Computed values

HSE06 hybrid DFT gives Cᵢ in galena (lead sulphide) (#225) (each chemical potential set to the energy per atom of the pure element) (remark: a lower state may be missing; not checked against measurements) a defect formation energy at mid-gap of 4.67 eV, a thermodynamically stable charge state at E_F = E_VBM + E_g/2 of 0.00 e, a ΔE_f(q = +4) with the Fermi energy at the VBM of 3.41 eV, a ΔE_f(q = +3) with the Fermi energy at the VBM of 3.69 eV, a ΔE_f(q = 0) with the Fermi energy at the VBM of 4.67 eV and a ΔE_f(q = -1) with the Fermi energy at the VBM of 5.30 eV. HISS predicts that an O vacancy near an interface of the Al₂O₃/SiO₂/Si(001) stack (interface no. 4, lower (001) face of Si/amorphous SiO₂, 2.6 Å from the interface into the SiO₂, site coordinated by 2 Si) (remark: one site in one model; a metastable level in HSE06; the defect moves or rebonds away from this site; the same calculation in HSE06 missed its lab check) has a defect level (+2/+1) above E_V of silicon of 0.52 eV. r²SCAN ΔSCF on r²SCAN+rVV10 geometries predicts that a surface O atom (bonded to 2 Hf, and to Si of the adsorbate; 0.7 Å below the adsorbate-free surface's top heavy atom; one of 2 alike) beside the adsorbed product of the step O-H* + Si2Cl6 → O-Si(SiCl3)Cl2* + HCl (SiCl3 = trichlorosilyl) on HfO₂(001) (monoclinic, hydroxylated, bridging OH at 7.6 nm⁻²) (areal coverage of 0.95 per square nanometer) (remark: its lab check passed, but had no case like this; the product may have lower forms) has an O 1s binding energy (referenced to the vacuum level of the adsorbate-free surface, calibrated to one measured line) of 535.54 eV, a ΔBE(O 1s) vs. the substrate peak of 0.24 eV, an initial-state term of ΔE_B(O 1s) relative to the substrate line of -0.17 eV and a final-state (screening) contribution to the O 1s binding energy shift from the substrate line of 0.41 eV. r²SCAN on r²SCAN+rVV10 geometries gives intact adsorbed Zr(NMe2)4 on bare (110)-oriented tungsten surface (areal coverage of 0.88 per square nanometer) (remark: at best metastable, as a reacted form is lower) a surface work function in the presence of the adsorbate of 3.12 eV. HSE06 hybrid DFT predicts that Coᵢ in cubic CaF₂ (calcium difluoride) (#225) (remark: a lower state may be missing; less sure for a partly filled d or f shell; a charge may not be stable; the host's gap may be too narrow; this method missed its lab check) has an ε(+1/0) − E_v of 8.12 eV, an E_c − ε(+1/0) of 1.32 eV, an ε(0/−1) − E_v of 8.32 eV and an E_c − ε(0/−1) of 1.12 eV. RPBE + harmonic transition-state theory on rescaled rev-vdW-DF2 geometries and vibrations gives inward H transport at the spin-polarized, ferromagnetic Ni(111) surface (weakest-bound H adatom, 10.5/nm² coverage (5 per cell), rest still adsorbed on the surface, transfer from the most stable surface site to the most stable site at most 2.15 Å deep, no tunneling correction) (remark: not checked against measurements) a decadic logarithm of the 200 °C rate coefficient in s⁻¹ of 4.6, a decadic logarithm of the 300 °C rate coefficient in s⁻¹ of 6.1 and a decadic logarithm of the 400 °C rate coefficient in s⁻¹ of 7.2. LAK on r²SCAN geometries predicts that an O atom (bonded to 3 In; 3.04 Å from the defect) at an O vacancy (charge +2; the missing O was bonded to 4 In; nearest metals In at 2.2 Å, In at 2.2 Å, In at 2.4 Å, In at 2.4 Å and In at 3.0 Å) in amorphous In-Zn oxide (In:Zn = 5:1) (remark: such values missed their lab check; a learned potential made the glass) has a C_Q(¹⁷O) of 5.51 MHz. HSE06 hybrid DFT predicts that P_Si-N_O in zircon (ZrSiO₄) (global-minimum configuration found for each charge state) (remark: not checked against measurements) has a lowest eigenvalue of the elastic dipole tensor in charge state -2, with the Fermi level at the VBM (positive for lattice expansion) of 8.8 eV, a middle principal elastic dipole moment at charge -2, Fermi level at VBM (sign convention: positive expands the crystal) of 10.0 eV and a largest principal value of the elastic dipole tensor in charge state -2 with the Fermi level at the VBM (positive for lattice expansion) of 22.4 eV. r2SCAN meta-GGA gives an In atom (bonded to 5 O and 1 H; to 5 O without the defect; 2.00 Å from the defect) at an O vacancy holding one H (charge +1; as H on metal; the missing O was bonded to 1 In and 2 Ga; nearest metals Ga at 1.9 Å, In at 2.1 Å, Ga at 2.4 Å, Zn at 2.8 Å and In at 3.6 Å) in amorphous In-Ga-Zn oxide (In:Ga:Zn = 1:2:1) (remark: not checked against measurements; a learned potential made the glass; without the cell's charged background, about 0.2 eV higher per unit of positive charge; with the core hole its sign may differ) an initial-state indium 1s core-electron binding energy minus its mean value in the film without defects of 0.87 eV and an initial-state chemical shift of the In 1s XPS binding energy from the same atom's defect-free value of 0.47 eV. rev-vdW-DF2 predicts that the surface reaction OH(ads) → H(ads) + O(ads) on Ir(100) (remark: this method missed its lab check) has an intrinsic activation energy of the surface step, from the adsorbed reactant of 0.84 eV. HSE06 on r²SCAN geometries gives an In atom (bonded to 5 O; to 6 O without the defect; 2.63 Å from the defect) at an O vacancy holding one H (charge +1; as H on metal; the missing O was bonded to 3 In and 1 Ga; nearest metals In at 2.1 Å, In at 2.1 Å, Ga at 2.4 Å, In at 2.6 Å and In at 3.6 Å) in In-Ga-O in the amorphous phase (In:Ga at. ratio 3:1) (remark: such values missed their lab check, which had only other elements; a learned potential made the glass; the sign means little, as η is near 1) a ¹¹⁵In quadrupolar coupling constant C_Q of 229 MHz. r2SCAN meta-GGA predicts that an O atom (neighbours Zn at 1.94 Å (which has 5 O), Zn at 2.02 Å (4 O), In at 2.08 Å (5 O), Zn at 2.19 Å (4 O); 2.21 Å from the defect) at an O vacancy with one H 4.2 Å away (charge -1; as H on metal; the missing O was bonded to 1 In and 3 Zn; the metals nearest to the vacant site are Ga at 1.5 Å, In at 1.8 Å, Zn at 2.5 Å, Zn at 2.6 Å and Zn at 3.3 Å) in amorphous In-Ga-Zn oxide (In:Ga:Zn = 1:1:4) (remark: not checked against measurements; a learned potential made the glass; metals trap two of the electrons, and in HSE06 such forms are almost never as stable as charge +1; without the cell's charged background, about 0.2 eV higher per unit of positive charge; with the core hole its sign may differ) has an initial-state oxygen 1s core-electron binding energy minus its mean value in the film without defects of -1.10 eV and an initial-state chemical shift of the O 1s XPS binding energy from the same atom's defect-free value of -0.71 eV. r2SCAN meta-GGA gives Os_Al in hexagonal Ta₂AlC (#194) (remark: not checked against measurements) a solution energy of Os relative to bulk Os and bulk Al of 1.21 eV. r²SCAN+rVV10//rev-vdW-DF2 predicts that the reaction C2H4* → CH2CH* + H* on Hf/N-terminated HfN(100) (remark: not checked against measurements) has a surface reaction energy ΔE, each adsorbate in its own cell of 0.28 eV. PBEsol on HSE06 geometries gives Ta_Hf-N_O in HfZrO₄ (hafnium zirconate) (#7) (polar orthorhombic phase, Hf and Zr in alternate (001) planes, charge +1, spin 1/2, on the O site with 2 Hf and 1 Zr at a mean 2.11 Å, about C1 symmetry, nucleus: Hf with 6 O at 2.03 to 2.24 Å and 1 N at 2.25 Å, 2.25 Å from the atom with the most spin) (remark: hardly checked against measurements for such a metal; this charge is never the stable one; the isotropic part lacks core polarization) a Hf-177 isotropic HFCC of -13.2 MHz and a dipolar ¹⁷⁷Hf hyperfine coupling constant T (A∥ = a_iso + 2T) of -0.43 MHz. DD-r²SCAN gives Feᵢ in α-aluminium oxide (net magnetization 1 μB (q = +3), 0 μB (q = +2)) (remark: the spin is unsure; a lower electronic state was found) an ε(+3/+2) − E_v of 2.92 eV and an E_c − ε(+3/+2) of 7.23 eV. HSE06 ΔSCF on r²SCAN+rVV10 geometries gives a surface Ga atom (bonded to 3 N, and to Cl of the adsorbate; 1.7 Å below the adsorbate-free surface's top heavy atom) beside reacted SiMe3Cl (split into C3H10OSi (with OH from the slab, with no bond to the surface) and Cl (on Ga)) on (OH + H)/GaN(101̄0) (one Ga-OH bond per top Ga, one N-H bond per top N) (areal coverage of 1.01 per square nanometer) (remark: its lab check passed, but had no case like this; other products may be lower) a ΔBE(Ga 2p3/2) vs. the substrate peak of 0.49 eV. PBEsol ΔSCF on r²SCAN+rVV10 geometries gives an In atom (in C2H6In; bonded to 2 C, and to 2 O of the surface) of the adsorbed product of the step InMe3 → InMe2* + Me* on O-covered Mo(110) (0.50 ML, threefold sites, 2×1) (areal coverage of 0.89 per square nanometer) (remark: its lab check passed, but had no case like this; its calibration, in a metal, may not carry over; the product may have lower forms) an In 3d5/2 core-level binding energy (CLBE, Fermi-level reference, aligned to one measured peak) of 445.08 eV. HSE06-D3(BJ) gives the band of the Si-O stretch of OH bonded to Si (mixed with the motion of the slab's own bonds; one mode per cell) at the reacting site after the step O-HfBr3* + H2S → O-HfBr2(SH)* + HBr (earlier: HfBr4 binds at O-H and loses Br as HBr) on alpha-cristobalite SiO₂ (101) surface carrying 4.9 × 10¹⁴ single silanols/cm² (cell area 1.6 nm²) (remark: such values missed their lab check in r2SCAN+rVV10; the product may have lower forms) a harmonic wavenumber of 959 1/cm. RPBE predicts that Ag at the coincidence interface of Cu(111) with Mo(110) (one solute atom per 1.11 nm², matched at 10:8 surface cells, rotated by 5.3°, Mo strained by 0.3% and -1.7%) (remark: not checked against measurements; an idealized interface, with no sites tried inside the Mo) has a solute segregation energy to the lowest-energy site from a substitutional site in bulk Cu (negative if bound) of -0.15 eV. r2SCAN meta-GGA predicts that C_La in hexagonal lanthanum(III) oxide (#164) (charge +1, at a 4-fold site of O, 4-fold site of O and a 4-fold site of O, C1 symmetry, local vibrational mode: the 5th highest of 6, mostly of atoms other than the defect's C) (remark: the structure may be metastable in r2SCAN) has a fraction of the mode's kinetic energy on an O atom 1.30 Å from the defect's C (larger fraction of 2 such atoms) of 0.36, a mode kinetic energy fraction on O at 1.30 Å from the defect C atom (lower value of 2 such neighbors) of 0.32, a normalized kinetic energy distribution (KED) weight in the mode for a neighboring O atom 1.31 Å away from the defect's C of 0.25 and a mode kinetic energy fraction on the defect C of 0.07. HSE06 on r²SCAN geometries gives an O atom (of a hydroxyl; neighbours Ga at 1.98 Å (which has 6 O), In at 2.23 Å (7 O); H at 0.964 Å; 0.96 Å from the defect) at interstitial H (charge -1; as a hydroxyl; nearest metals Ga at 2.6 Å, In at 2.7 Å, Ga at 2.8 Å, Ga at 3.1 Å and Ga at 3.2 Å) in amorphous In-Ga oxide (In:Ga = 1:5) (remark: such values missed their lab check; a learned potential made the glass; metals trap two of the electrons, and in HSE06 such forms are almost never as stable as charge +1; includes a lasting rearrangement of the glass) a C_Q(¹⁷O) of -7.33 MHz and an asymmetry η_Q of the quadrupole coupling tensor of 0.71. DFT (PBEsol) gives the band of the Mo-Cl stretch of Cl bonded to Mo (mixed with the skeletal bend at Mo bonded to Cl and three O; one mode per cell) at the reacting site before the step O-H* + O-MoO2Cl* → (O)2MoO2* + HCl (earlier: MoO2Cl2 binds at O-H and loses Cl as HCl) on OH/H-terminated Si(100)-(2×1) (one of each per dimer, all OH on the same side of the dimer row) (cell area 1.2 nm²) (remark: another conformer than in r2SCAN+rVV10) a harmonic wavenumber of 441 1/cm. HISS gives an As vacancy near the interface of Al₂O₃ on As-terminated In₀.₅Ga₀.₅As(001) (3.8 Å into the In0.5Ga0.5As from interface 1, the upper As-terminated (001) face of In0.5Ga0.5As against Al2O3, at a site bonded to 2 Ga + 2 In, Fermi level at the VBM of In0.5Ga0.5As, against grey As) (remark: one site in one model; the defect moves or rebonds away from this site; includes a wider rearrangement of the stack; not converged with the cell's size; not checked against measurements) a formation energy of the -3 charge state of 4.88 eV. HSE06-D3(BJ) on r²SCAN+rVV10 geometries predicts that InS/SnSe₂ bilayer with InS in the GaSe structure on top, parallel, AbC BccB stacking (stacking listed bottom to top, anions in uppercase, layers strained to a common in-plane lattice constant) (remark: not checked against measurements; sensitive to the layer spacing, which this method didn't relax) has an energy relative to AbC AbbA stacking of 4.66 meV per unit cell. optB88-vdW//rev-vdW-DF2 predicts that CH₃CH₂OH* → CH₃CHOH* + H* on Cp-precovered Rh(111) (1.9 Cp/nm²) (surface cell area 1.57 nm²) (remark: the same calculation in rev-vdW-DF2 missed its lab check on clean surfaces' barriers; it binds differently on the clean surface; the clean surface's cell may differ in width) has an E_TS(covered) − E_TS(clean), both relative to the gas phase of 0.05 eV. HSE06 ΔSCF on r²SCAN+rVV10 geometries predicts that a C atom (bonded to 2 O and C) of intact adsorbed CF3COOH on TiO₂(101) (anatase, clean surface) (areal coverage of 0.86 per square nanometer) (remark: not checked against measurements; less sure, as electrons probably drifted into a level that the hole pulls down) has a C 1s BE shift (reference: C attached to C and 2 O in CF₃COOH vapor) of -1.15 eV. r2SCAN meta-GGA gives Bi dissolved in tetragonal Ru₂Al₃ (#139) (rich limits from the elemental reference phases or the onset of spontaneous vacancy formation, neglecting secondary compound phases) (remark: this method missed its lab check; this route is in doubt) an activation energy for Ru-vacancy-mediated diffusion at equilibrium under Ru-rich conditions, referenced to the most stable site of 8.32 eV, an activation energy for Al-vacancy-mediated diffusion at equilibrium under Ru-rich conditions, referenced to the most stable site of 3.06 eV, an activation energy for Ru-vacancy-mediated diffusion at equilibrium under Al-rich conditions, referenced to the most stable site of 3.66 eV and an activation energy for Al-vacancy-mediated diffusion at equilibrium under Al-rich conditions, referenced to the most stable site of 4.77 eV. r²SCAN+rVV10 predicts that the reaction SiHCl2* → SiCl2* + H* (decomposition of an adsorbed fragment; the group's H moves to a surface Ge atom that is two bonds from its site) at the two atoms of one dimer (Ge-SiHCl2 and Ge-H) on otherwise clean 1 ML Ge/Si(001)-(2×1) (2.36 nm² surface cell) (remark: this method missed its lab check on barriers; a bare dimer is flat rather than buckled in some state; a lower path may exist; a spin crossing wasn't calculated; its electronic state is in doubt; the reference surface relaxed to a lower form) has an activation energy of 1.24 eV and a reverse reaction barrier of 0.46 eV. PBEsol on HSE06 geometries gives an N vacancy (charge +3; 1.6 Å into the Al0.25Ga0.75N from the interface at the N face (000-1) of GaN; nearest its centre are Al at 2.4 Å, Ga at 2.4 Å and Ga at 2.4 Å) in a stack of pseudomorphic Al0.25Ga0.75N on GaN(0001) (remark: atoms' shifts narrowly missed their lab check; one small model of the interface; the alloy is an ordered stand-in) a defect-induced initial-state Al 2p core-level shift for one atom 2.4 Å from the defect center of 1.70 eV, a defect-induced Ga 2p BE shift without final-state effects (mean of 2 atoms 2.4 Å from the defect center) of 1.92 eV, a defect-induced initial-state Ga 2p core-level shift for one atom 2.5 Å from the defect center of 1.71 eV, a defect-induced initial-state N 1s binding-energy shift averaged over 2 atoms 3.1 Å from the defect center (lower-valued of 2 site types at that distance) of 1.16 eV, a defect-induced ΔE_B(N 1s) (initial state, one atom 3.1 Å from the defect center, higher of 2 distinct values there) of 1.23 eV and a defect-induced initial-state N 1s binding-energy shift averaged over 3 atoms 3.2 Å from the defect center (lower-valued of 2 site types at that distance) of 1.18 eV. harmonic transition-state theory on rev-vdW-DF2 gives the reaction Ru(C6H6)* → Ru(cyclo[CCHCHCHCHCH])* + H* on Ru(10-15) (remark: this method missed its lab check on barriers; an adsorbate's ring lies on the surface, and has nearly left its metal; the barrier may be too low, as DFT didn't follow the whole path) a log10 of the site-normalized backward rate constant in s⁻¹ at unit coverages, 300 °C of 5.7. r2SCAN meta-GGA predicts that defect complex of an oxygen vacancy and an added fluorine atom near the a-ZrO₂/a-Al₂O₃ heterointerface (z = 0.9 Å into amorphous Al₂O₃, with z = 0 at interface 1) (remark: one site in one model; includes a wider rearrangement of the stack; not checked against measurements) has a binding energy of F relative to interstitial F at 5.5 Å into the amorphous Al₂O₃, positive for bound, E_F at the a-ZrO₂ CBM of 0.74 eV.